Calculated properties

Compound  Symmetry  Functional  ΔHf [eV atom⁻¹]
VMoO5  P4/n  r2SCAN+U  -2.17
LuSBr  Pmmn  r2SCAN+rVV10  -2.23
TaFeC  P4/nmm  r²SCAN  -0.44
NiCoTc₂O₆  R3̄  r2SCAN+rVV10  -1.48
ZnHfF₆  R3̄  GGA-PBE  -3.23
LiYAs  P6₃/mmc  GGA-PBE  -0.99
(H₃O)HPCl₃  P1  r2SCAN+D4  -0.74
CsPt₂In  I4̄2d  r²SCAN  0.18